DFT results

Fe3Co3Ga2C [P4mm] (-0.5% biaxial strain in the (001) plane) was studied in DFT (PBEsol), where its net moment equals 0.81 μB/atom.
Within DFT (PBEsol), CoK2Se2 [Ibam, no. 72] (spins alternating (001) planes) is found to have a net moment of 0.00 μB/atom.
Within r²SCAN+rVV10, AsEuFe2P [I4mm, no. 107] is found to have a net moment of 2.06 μB/atom.
Within DFT (PBEsol), CoFe6Pt [P4/mmm, no. 123] (+0.5% biaxial strain in the (001) plane) is found to have a net moment of 2.26 μB/atom.
Within DFT (LDA), O4TiV [I-4m2, no. 119] is found to have a net moment of 0.16 μB/atom.
Within DFT (PBEsol), BaCoOSe [Cmcm, no. 63] (+2.4% biaxial strain in the (001) plane) is found to have a net moment of 0.73 μB/atom.
BiFe2O6Sc [R3, no. 146] (-1.5% biaxial strain in the (0001) plane) was studied in DFT (LDA), where its net moment equals 0.59 μB/atom.
Within DFT (PBEsol), DyFe4Lu [F-43m, no. 216] (+2.4% biaxial strain in the (001) plane) is found to have a net moment of 0.16 μB/atom.